| Formula | Space group | Theory | Remark | Energy of mixing from Pt5Ge and Pt5Si in the C2/m structure [meV/atom] |
|---|---|---|---|---|
| ordered Pt5Si0.5Ge0.5 | P-1 | HSE12s | doubtful: the cell and its end members may not have kept one structure | 2.157 |